Calculated properties

Calculations on an O atom (neighbours Ga at 1.84 Å (which has 4 O), Ga at 1.96 Å (5 O), In at 2.11 Å (5 O); 2.43 Å from the defect) at an O vacancy (charge +2; the missing O was bonded to 1 In, 1 Ga and 1 Zn; nearest metals In at 2.5 Å, Zn at 2.7 Å, Ga at 2.8 Å, Zn at 3.0 Å and In at 3.1 Å) in amorphous InGaZnO4 of low density (5.24 g/cm³) with r2SCAN (remark: not checked against measurements; a learned potential made the glass; without the cell's charged background, about 0.2 eV higher per unit of positive charge; with the core hole its sign may differ) yield an initial-state chemical shift of the O 1s binding energy from its mean in the defect-free film of 0.81 eV and an initial-state ΔBE(O 1s) vs. the same atom without the defect of 0.65 eV.